Calculated properties

Pt<sub>2</sub>CuIn [#123] | r2SCAN, from the Fermi surface | mean plasma frequency 5.20 eV
PbPd2O4 [I41/a] | r2SCAN meta-GGA | density 9.40 g/cm³ | energy above competing phases 1 meV/atom | cohesive energy 4.00 eV/atom | states at Fermi level 0.45 per eV per atom
BaCaZnP2 [Cmc21] | r2SCAN+rVV10 | volume 24.5 Å³/atom
Ca<sub>2</sub>Ag<sub>3</sub>Zn [#8], neutral point defect V<sub>Ca</sub>, Ca-rich | r2SCAN meta-GGA | formation energy 2.30 eV
(20-1)-oriented MgHg<sub>8</sub>Cd<sub>7</sub>O<sub>16</sub> surface [#12] | r2SCAN meta-GGA | surface energy 0.44 J/m2
TlSr<sub>12</sub>Cu<sub>11</sub>Sc<sub>12</sub>Se<sub>36</sub> [#44] | HSE06 hybrid DFT | calculated band gap with spin-orbit coupling 0.93 eV
Sc<sub>3</sub>SbTe<sub>3</sub> [#214] | r2SCAN+rVV10 | magnetic moment 0.00 μB/atom
Mg<sub>8</sub>Cd<sub>16</sub>TeSe<sub>16</sub>S<sub>7</sub> [#6] | HSEsol | calculated band gap with spin-orbit coupling 2.11 eV | density 4.73 g/cm³ | energy above competing phases 48 meV/atom
Mg3ZnTe4 [P-43m], (110) surface, atoms: as cut | r2SCAN+rVV10 (remark: from the mean of two faces 0.4 eV apart) | semilocal ionisation energy 5.23 eV | semilocal electron affinity 2.82 eV
Sr<sub>8</sub>Y<sub>3</sub>Cu<sub>8</sub>CrNb<sub>4</sub>O<sub>32</sub> [#1] | r2SCAN+U (remark: the magnetic order is undecided) | largest atomic moment 2.48 μB | magnetisation 0.05 T | lead of parallel spins over the best other order -132 meV per magnetic atom
(110)-oriented Pr<sub>3</sub>BiO<sub>4</sub>Br<sub>4</sub> surface [#99] | r2SCAN meta-GGA | surface energy 0.91 J/m2
Bi<sub>3</sub>InS<sub>6</sub> [#11] | HSE06 with spin-orbit coupling | excess of the least direct gap over the band gap by HSE06 with spin-orbit coupling 0.00 eV | narrowing of HSE06's band gap by spin-orbit coupling 0.41 eV
TiSnF6 [Fm-3m] | PBE0 | magnetic moment 0.00 μB/atom
YCuTe<sub>2</sub> [#10] | HSE06 with spin-orbit coupling where it matters, at 300 K | density-of-states mass of the holes in HSE06 0.31 mₑ
BiMg<sub>2</sub>O<sub>4</sub> [#227] | HSE06 hybrid DFT | calculated least direct gap 1.29 eV
La2Ir2Ga [C2/c], (11-1) surface | r2SCAN meta-GGA | work function 2.91 eV
SrCa2Pt [Cmcm] | r2SCAN+rVV10 | volume 32.4 Å³/atom
chalcopyrite CuAlSe<sub>2</sub> | r2SCAN+rVV10 | density 4.83 g/cm³ | energy above competing phases -35 meV/atom | cohesive energy 4.06 eV/atom [measured: density = 4.7 g/cm³ (chalcopyrite)]
ThIr<sub>3</sub> [#221] | r2SCAN meta-GGA | magnetic moment 0.00 μB/atom
Sc2Ge [Pnma], (013) surface | r2SCAN meta-GGA | work function 3.58 eV
Y<sub>2</sub>Nb<sub>2</sub>C<sub>3</sub> [#12] | r2SCAN meta-GGA | formation energy -0.58 eV/atom
(310)-oriented Ga<sub>3</sub>AlP<sub>4</sub> surface [#215] | r2SCAN meta-GGA | surface energy 1.17 J/m2
CaY<sub>2</sub>BeO<sub>5</sub> [#14] | r2SCAN meta-GGA | density 5.00 g/cm³ | energy above competing phases 96 meV/atom | cohesive energy 6.58 eV/atom
Ac<sub>3</sub>Cd<sub>2</sub>In<sub>3</sub> [#63] | r2SCAN meta-GGA | density 8.24 g/cm³ | energy above competing phases 9 meV/atom | cohesive energy 3.05 eV/atom | states at Fermi level 0.41 per eV per atom